{"compound": "TaN (tantalum nitride)", "space_group": "No. 225", "system": "free-standing (111) nanofilm (thickness 1.91 nm), 15 atomic planes, both outermost planes Ta, [10-1] transport at 300 K", "method": "RPBE on rescaled r2SCAN geometries", "remark": "not checked against measurements", "ballistic-limit G/W [G₀/nm]": 23.2, "specific ballistic conductance G_b/A [×10¹⁵ S/m²]": 0.935, "ballistic G/A as a fraction of the bulk value": 0.579, "(σ/τ)/(σ/τ)_bulk at equal constant τ": 0.384}